r2SCAN gives LaIr2Al3 [P6/mmm] a unit cell dimension a of 5.528 Å and a c-axis lattice parameter of 4.095 Å.

PBEsol+U predicts that FeCrNa6Si2C2O14 [Pm, #6] (remark: not the ground state) has a maximum spin magnetic moment on a single atom of 4.163 Bohr magnetons.

r2SCAN predicts that the (110) surface plane of In4Ag [I4/mmm, #139] (4.6 Å film) has an average nearest-neighbor distance of 3.016 Å, an extent of the slab's atomic coordinates along the surface normal of 2.615 Å and a minimum distance between any two atoms of 2.867 Å.

PBEsol gives PdCaP [Pmc21, #26] a bulk modulus of 91 GPa.

PET-OMAD-S+D3(BJ) (machine-learned potential) gives Ga3NPAs [Imm2, #44] a VRH shear modulus G of 48.78 GPa, a VRH Young's modulus of 126.2 GPa, a ν (Hill average) of 0.294, an empirical Vickers hardness estimate of 7.365 GPa, a polycrystalline P-wave velocity of 5.598 km/s and a transverse sound velocity v_t of the polycrystalline aggregate of 3.026 km/s.

r2SCAN gives the (100) surface plane of SnAg2S2Se [Cmc21, #36] (18.3 Å film) a specific surface energy of 0.19 J m⁻².

HSE06 predicts that Se substituting for S in GeS2 [I-42d] (1 in 32) has a calculated largest gap near E_F of 3.671 eV and a calculated energy gap between occupied and unoccupied states of 3.671 eV. Experimentally, undoped GeS2 (amorphous) has an optical gap of 3.07 eV (298 K, Tauc gap).

vdW-DF3-opt2 gives Pd3Sc2Y [P4/mmm, #123] (remark: doubtful: it includes the strain energy of another functional's geometry) a ΔH_f of -0.91 eV atom⁻¹.

r2SCAN+D3(BJ) predicts that a neutral Ag vacancy (next to 6 Ag and 6 Al) in Ag5Al4 [I4/mmm] (27-atom cell, Al-rich) has a defect formation enthalpy ΔH_f of 0.67 eV.

r2SCAN predicts that neutral antisite Te on the Se sublattice in Sn4SeTe3 [P2/c, #13] (32-atom cell) (remark: doubtful: the cells may differ in a second way, such as a distortion that only some of them made, so their differences needn't come from the stated change) has a calculated energy gap between occupied and unoccupied states of 0.016 eV.

PBEsol predicts that neutral antisite Ti on the Ge sublattice (5-fold site) in TiZrGe2O8 [Cm, #8] (36-atom cell) has a calculated largest gap near E_F of 3.031 eV and a calculated energy gap between occupied and unoccupied states of 3.031 eV.

HISS gives the (010) surface plane of SnPb4Se2Te3 [Imm2, #44] (9.5 Å film) a calculated band gap of 1.20 eV.

MACE-MPA-0 (machine-learned potential) gives a neutral La vacancy in Cs2LaLuS4 [P-3m1] (32-atom cell, from the pure elements) a defect formation enthalpy ΔH_f of 9.37 eV.

MACE-MPA-0 (machine-learned potential) predicts that Cu2LaO4 [I41/a, #88] has a bulk modulus of 136 GPa.

PET-OMat-S (machine-learned potential) predicts that the (100) surface plane of AuNiBaP [P4/nmm, #129] (7.7 Å film) has a specific surface energy of 0.62 J m⁻².

mBEEF predicts that the (110) surface plane of SnRh2Y3 [P4/mmm, #123] (9.5 Å film) has a D(E) averaged from about 0.2 eV below to about 0.2 eV above E_F of 0.719 states/eV per atom.

LDA gives the (010) surface of CsNa2F3 [Immm] (4.6 Å film) an ionization potential (IP) of 6.56 eV.

HSE06 predicts that Lu at the Y position (next to 2 As and 4 Se) in Y4AsSe3 [Pm-3m, #221] (1 in 16) has a ΔE_sub of 0.41 eV.

r2SCAN predicts that Zr4Se3S [C2, #5] has a mixing energy relative to ZrS and ZrSe in the I41md structure of 15.40 meV atom⁻¹.

r2SCAN gives the (100) surface of AgSnBi [I4mm] (5.0 Å film) a workfunction of 3.86 eV.

HSE06 gives the (11-20) surface of TaSnSe2 [P-6m2] (8.5 Å film) (remark: doubtful: it includes the strain energy of another functional's geometry) a specific surface energy of 0.87 J m⁻².

vdW-DF-cx predicts that Ag4Cd2Ge2SeSTe6 [Pm] has a calculated band gap of 0.00 eV.

GAM predicts that a neutral interstitial O atom in ZrCuScSe4 [Imma, #74] (28-atom cell, from the pure elements) (remark: doubtful: it includes the strain energy of another functional's geometry) has a defect formation enthalpy ΔH_f of -0.88 eV.

r2SCAN gives Pd6CaAs4 [P-6m2, #187] a unit cell dimension a of 7.396 Å and a c-axis lattice parameter of 3.925 Å.